Simulation summary

CuNiSbS3 (P212121, #19), (010) facet, film thickness 11.1 Å by r2SCAN+SOC -> electron affinity 5.04 eV
ZnWO4 (P21/c), (010) surface, 4.7 Å film by GAM -> electron affinity 3.95 eV